1. C (Fd-3m, cubic), (O_C–Sn_C) defect complex, charge +1, Cs symmetry, atom: the defect's O, with 2 C and 1 Sn as neighbours: r2SCAN on-site IFC along the stiffest principal axis (rest of the lattice fixed) 48.8 eV/Å², intermediate principal value of the onsite force-constant tensor Φ_ii (all other atoms clamped) 30.5 eV/Å², on-site IFC (softest axis, other atoms fixed) 20.0 eV/Å²
2. zinc blende GaAs, (As_Ga–B_Ga) defect complex, charge +1, Cs symmetry, atom: the defect's B, with 4 As as neighbours: r2SCAN on-site IFC along the stiffest principal axis (rest of the lattice fixed) 9.54 eV/Å², intermediate principal value of the onsite force-constant tensor Φ_ii (all other atoms clamped) 9.40 eV/Å², on-site IFC (softest axis, other atoms fixed) 9.10 eV/Å²
3. MgO (Fm-3m), Na on Mg's site next to interstitial H, charge 0, Cs symmetry, atom: the defect's H, with 1 O, 1 Na and 2 Mg as neighbours: r2SCAN on-site IFC along the stiffest principal axis (rest of the lattice fixed) 45.5 eV/Å², intermediate principal value of the onsite force-constant tensor Φ_ii (all other atoms clamped) 4.83 eV/Å², on-site IFC (softest axis, other atoms fixed) 2.63 eV/Å², E_ZP(H) − E_ZP(D) in the harmonic approximation 96 meV
4. bixbyite In₂O₃, (N_O–Sn_In) defect complex, charge +1, C1 symmetry, atom: the defect's N, with 1 Sn and 3 In as neighbours: r2SCAN on-site IFC along the stiffest principal axis (rest of the lattice fixed) 18.8 eV/Å², intermediate principal value of the onsite force-constant tensor Φ_ii (all other atoms clamped) 11.1 eV/Å², on-site IFC (softest axis, other atoms fixed) 6.42 eV/Å²